DFT results

We ran DFT-r2SCAN on a chemically disordered alloy of Hf0.5Sc0.5CoGe in #62 and found that its atomic volume is 15.2 Å3/atom.

We ran r2SCAN+rVV10 on a random alloy of AgInTe1.5Se0.5 in I-42d and found that its atomic volume is 31.9 Å3/atom.

We ran DFT-r2SCAN on a random alloy of LaIn0.125Sc0.875O3 in Pnma and found that its atomic volume is 13.4 Å3/atom.

We ran r2SCAN+rVV10 on a chemically disordered alloy of MgSe0.104Te0.896 in #186 and found that its atomic volume is 32.6 Å3/atom.

When a random alloy of Bi1.917Fe0.083S3 in Pnma is calculated with r2SCAN+rVV10, the atomic volume is 24.9 Å3/atom.

When Sr6IrPd in C2/m is calculated with r2SCAN+rVV10, the atomic volume is 41.7 Å3/atom.

When monoclinic CsPbBiS3 in #11 is calculated with r2SCAN+rVV10, the atomic volume is 29.3 Å3/atom.

We ran DFT-r2SCAN on barium tetragermanate-type BaSi4O9 in #150 and found that its atomic volume is 11.7 Å3/atom.